Computed values

compound & symmetry & functional & linear absorption coefficient (direct transitions, 589 nm) [per μm] & ideal PCE at 0.5 μm absorber thickness (direct transitions only) [%] \\
\hline
cubic Ca$_{3}$Fe$_{4}$P$_{4}$ & I$\bar{4}$3m & r²SCAN shifted to the HSE06 gap & 55 & 29.6 \\
cubic K$_{3}$SbTe$_{4}$ & I$\bar{4}$3m & r²SCAN+rVV10 shifted to the HSE06 gap & 4.0 & 16.2 \\
cubic Cs$_{2}$AgRuCl$_{6}$ & Fm$\bar{3}$m & r²SCAN+rVV10 shifted to the HSE06 gap & 1.1 & 13.1 \\
cubic LiVOsSi & F$\bar{4}$3m & r²SCAN shifted to the HSE06 gap & 90 & 15.4 \\
cubic Sn$_{3}$Sb$_{4}$ & P$\bar{4}$3m & r²SCAN+rVV10 shifted to the HSE06 gap & 53 & 5.7 \\
cubic BaSrCrSnO$_{6}$ & F$\bar{4}$3m & r²SCAN+U shifted to the HSE06 gap & 0.00 & 15.6 \\
cubic La$_{3}$Ag$_{3}$Sb$_{4}$ & I$\bar{4}$3d & r²SCAN+rVV10 shifted to the HSE06 gap & 62 & 23.0 \\
Ba2ZnRhO6 & Fm-3m & r²SCAN shifted to the HSE06 gap & 27 & 25.5 \\
cubic CuCo$_{4}$GaSe$_{8}$ & F$\bar{4}$3m & r²SCAN shifted to the HSE06 gap & 34 & 16.0 \\
half-Heusler YNiSb & - & r²SCAN shifted to the HSE06 gap & 45 & 4.6 \\
diamond-cubic germanium & - & r²SCAN shifted to the HSE06 gap & 14 & 22.6 \\
cubic Fr$_{2}$NbCl$_{6}$ & Fm$\bar{3}$m & r²SCAN+rVV10 shifted to the HSE06 gap & 0.00 & 8.0 \\